Calculated properties

HfZrSe4 (space group I-4m2), +1.5% uniaxial strain along [001] by PET-OMat-S+D3(BJ) (machine-learned potential) -> strain energy 0.679 meV atom⁻¹, longitudinal stress in uniaxial tension (+) or compression (−) 0.596 GPa